{"compound": "ordered Mg₀.₄Cd₀.₆Se", "space_group": "I4̄m2", "method": "r2SCAN+SOC", "undoped conductivity σ along lattice vector a divided by scattering time τ at 900 K [×10¹⁸ per Ω m s]": 0.00012, "ratio of c-axis electrical conductivity to relaxation time at 900 K without doping [×10¹⁸ per Ω m s]": 0.00010}